{"formula": "p(2×2) asymmetric-dimer reconstruction of clean Si(100)", "case": "C atom (in CH3Cl2Si; bonded to 3 H and Si) of reacted SiMeCl3 (split into CH3Cl2Si (on Si) and Cl (on Si)), coverage 0.85 per nm²", "xc": "r²SCAN ΔSCF on r²SCAN+rVV10 geometries", "remark": "its lab check passed, but had no case like this; other products may be lower", "C 1s core-electron binding energy (CEBE) from the adsorbate-free substrate's vacuum level on a scale anchored to one measured line [eV]": 289.43}